First-principles data

Crystal  Symmetry  Functional  Result
Cs3Mo2Cl9  P63/mmc, No. 194  r2SCAN+U+rVV10  energy separation to the next valence band of the same spin 0.00 eV
Cs3Cd2MnBr9  P-3m1, No. 164  r2SCAN+U+rVV10  energy separation to the next valence band of the same spin 0.18 eV
MgCoO2  P21/m  r2SCAN+U  energy separation to the next valence band of the same spin 0.00 eV
gadolinium pyrogermanate  P41212, No. 92  r²SCAN  energy separation to the next valence band of the same spin 0.00 eV
U2O2Cl4F  Cmmm, No. 65  r2SCAN+U  energy separation to the next valence band of the same spin 0.92 eV
Ti3V2Sb(PO4)6  R3, No. 146  r2SCAN+U  energy separation to the next valence band of the same spin 0.00 eV; energy offset to the valence-band maximum of the other spin channel 0.27 eV
Rb2InPuCl6  P21/c, No. 14  r2SCAN+rVV10  energy separation to the next valence band of the same spin 0.00 eV; energy offset to the valence-band maximum of the other spin channel 0.89 eV
AgCrTiS4  Cm, No. 8  r²SCAN  energy separation to the next valence band of the same spin 0.04 eV
Cs2K4Cu2O5  C2/m, No. 12  r²SCAN  energy separation to the next valence band of the same spin 0.30 eV
Mg2NiWO6  R3, No. 146  r2SCAN+U  energy separation to the next valence band of the same spin 0.01 eV
Li4NiTaO6  C2, No. 5  r2SCAN+U  energy separation to the next valence band of the same spin 0.74 eV
VCoAs  Pnma, No. 62  r²SCAN  energy separation to the next valence band of the same spin 0.02 eV
Li4CoMnO6  C2, No. 5  r2SCAN+U  energy separation to the next valence band of the same spin 0.03 eV
Rb3Fe2Cl9  P-3m1, No. 164  r2SCAN+U+rVV10  energy separation to the next valence band of the same spin 0.00 eV
Rb2PbPuS4  P2/m, No. 10  r2SCAN+rVV10  energy separation to the next valence band of the same spin 0.32 eV
Ag2HgF6  P-1, No. 2  r2SCAN+rVV10  energy separation to the next valence band of the same spin 0.00 eV
Sr3EuN2I2  P3m1  r2SCAN+rVV10  energy separation to the next valence band of the same spin 0.00 eV; energy offset to the valence-band maximum of the other spin channel 1.73 eV
Ac2CuOsO8  P-1, No. 2  r²SCAN  energy separation to the next valence band of the same spin 0.68 eV
Sr3TiV2O9  C2, No. 5  r2SCAN+U  energy separation to the next valence band of the same spin 0.00 eV
CuGaAlO4  P4122  r²SCAN  energy separation to the next valence band of the same spin 0.00 eV
KCaUCl6  P-31c, No. 163  r2SCAN+U  energy separation to the next valence band of the same spin 0.00 eV
Rb3CuNi2F9  C2/m, No. 12  r2SCAN+U  energy separation to the next valence band of the same spin 0.43 eV
ZrVO4  Cmmm, No. 65  r2SCAN+U  energy separation to the next valence band of the same spin 0.00 eV
HgFeHF6  P1, No. 1  r2SCAN+U  energy separation to the next valence band of the same spin 0.27 eV